| compound | space group | case | functional | result |
|---|---|---|---|---|
| Ta<sub>4</sub>Ti<sub>3</sub>W | P4/mmm | - | PET-OMAD-S (machine-learned potential) | volume 16.8 Å³/atom |
| M-type lutetium orthotantalate | - | +2% biaxial (100) strain at constant perpendicular cell length | PBEsol | hole mass (harmonic mean over directions) 1.710 m_e; energy relative to the unstrained cell 10.81 meV/atom; mean in-plane stress, positive in tension 7.436 GPa |
| RbNa<sub>2</sub>ReO<sub>4</sub> | I-4 | - | HSE06 | theoretical smallest direct gap 3.175 eV |
| Mg<sub>2</sub>PbSnSe<sub>4</sub> | Pmm2 | - | HSE06 | theoretical band gap 1.13 eV |
| WAg<sub>2</sub>Ni<sub>2</sub> | C2/m | -3% biaxial (001) strain at constant perpendicular cell length | mBEEF | density of states within about 0.2 eV of the Fermi level 0.312 states/eV per atom |
| Co<sub>4</sub>Ag<sub>3</sub> | R-3m | +0.75% uniaxial strain parallel to [11-20] | PET-OMat-S (machine-learned potential) | energy relative to the unstrained cell 0.336 meV/atom; uniaxial stress, positive in tension 1.004 GPa |
| RuPd<sub>2</sub>NiSi<sub>4</sub> | Pm | - | MACE-MPA-0 (machine-learned potential) | energy of formation -0.54 eV/atom |
| HfTi<sub>2</sub>Se<sub>6</sub> | C2/m | -2.4% biaxial (001) strain at constant perpendicular cell length | r²SCAN | theoretical band gap 0.00 eV |
| B<sub>4</sub>P<sub>3</sub>As | I-42m | - | GW (G₀W₀@HSE06) | theoretical band gap 2.14 eV |
| B2 NiHf | Pm-3m | - | HSE06 | density of states within about 0.2 eV of the Fermi level 0.631 states/eV per atom; mean Fermi velocity 6.136 10⁵ m/s; shear modulus (Hill average) 36.60 GPa; Young's modulus (Hill average) 102.0 GPa; elastic constant C11 199.3 GPa; elastic constant C12 140.0 GPa |
| Zr2SSe3 | P-1 | on the lattice of Sn2SSe3 | r2SCAN+D3(BJ) | mean distance to the nearest neighbour 2.624 Å; mean distance from the Zr site to its 6 nearest neighbours 2.664 Å |
| Cu<sub>2</sub>TiSe<sub>2</sub>Te | Imm2 | under biaxial strain of +1.5% in the (001) plane | LDA | mean electron mass 1.14 m_e |